{"compound": "MgYAu2Zn2", "space_group": "P-3m1", "method": "GGA-PBEsol", "N(E) within ~0.2 eV of E_F [states/eV per atom]": 0.466}
{"compound": "monoclinic PtPd5", "space_group": "#12", "system": "(100) surface plane, 9.0 Å thin film", "method": "HSE06 hybrid DFT", "N(E) within ~0.2 eV of E_F [states/eV per atom]": 1.125}
{"compound": "tetragonal Sr4IrAu", "space_group": "#123", "system": "(101) surface plane, 12.7 Å thin film", "method": "HSE06 hybrid DFT", "N(E) within ~0.2 eV of E_F [states/eV per atom]": 0.382}
{"compound": "hexagonal Co4PdNi", "space_group": "#187", "system": "(11-20) surface plane, 5.1 Å thin film", "method": "WC", "N(E) within ~0.2 eV of E_F [states/eV per atom]": 1.149, "highest spin moment of any atom [μ_B]": 1.940}